DFT results

- tetragonal In<sub>4</sub>GaNAs<sub>4</sub> (I-4, #82): B3LYP theoretical widest gap near the Fermi level 0.546 eV, theoretical gap between filled and empty levels 0.546 eV
- tetragonal Ta<sub>3</sub>AgAu (I4mm, #107): r2SCAN meta-GGA bulk modulus 192 GPa
- monoclinic Ta<sub>2</sub>W<sub>2</sub>Se<sub>7</sub>Te (Pm, #6): r2SCAN+rVV10 lattice constant a 5.913 Å, lattice constant b 3.412 Å, lattice constant c 13.13 Å
- orthorhombic Sr<sub>2</sub>GeN<sub>2</sub> (Cmce, #64), (110)-oriented surface, 4.8 Å film: GGA-PBEsol electron affinity 1.9 eV
- Ti3Mo4RuN8 (Cm), neutral Mo vacancy (site 2 of 4), 32-atom cell: AM05 density of states within about 0.4 eV of the Fermi level 0.419 states/eV per atom
- triclinic CsLiCdO<sub>2</sub> (P-1, #2): HSE06 hybrid DFT theoretical smallest direct gap 3.004 eV
- tetragonal CaCo<sub>2</sub>SiP (I4mm, #107): PBEsol+DMFT largest lasting moment of a d shell in the paramagnet 0.161 μB, largest instantaneous moment of a d shell 1.361 μB
- hexagonal Y<sub>2</sub>PTe (P6<sub>3</sub>/mmc, #194), (11-20)-oriented surface, 8.1 Å film: r2SCAN meta-GGA mean distance to the nearest neighbour 2.798 Å, distance between the film's outermost nuclei 6.718 Å, shortest distance between two atoms 2.699 Å
- orthorhombic iron dititanate (FeTi<sub>2</sub>O<sub>5</sub>) (Cmcm, #63), (001)-oriented surface, 5.0 Å film: HISS magnetic moment 0.5 μB/atom
- monoclinic FePd<sub>8</sub>CuNi (Cm, #8): HSE06 hybrid DFT magnetic moment 0.6 μB/atom
- tetragonal Fe<sub>6</sub>CoSi (P4/mmm, #123): PBEsol+DMFT largest lasting moment of a d shell in the paramagnet 2.218 μB, largest instantaneous moment of a d shell 2.536 μB
- Hf<sub>3</sub>Si<sub>2</sub>, (101)-oriented slab, about 8 Å thick, with Zr for the outermost Hf: GGA-PBEsol mean distance to the nearest neighbour 2.596 Å, height between the outermost atoms 7.160 Å, distance from a replaced site to the nearest atom of the rest of the film 2.622 Å